Simulation summary

1. K4Sn2Si3O12 (R-3c): DFT (r2SCAN) density 3.95 g/cm³, energy above competing phases 24 meV/atom, cohesive energy 5.19 eV/atom
2. trigonal LaGaTeO$_{6}$ (P-31c, No. 163): DFT (r2SCAN) elongation of the equilibrium shape 1.043, flatness of the equilibrium shape 1, share of the equilibrium shape on its main form of face 65 %, mean surface energy of the equilibrium shape 1.08 J/m², formation energy of a 5 nm particle -2.124 eV per atom, sphericity of the equilibrium shape 0.94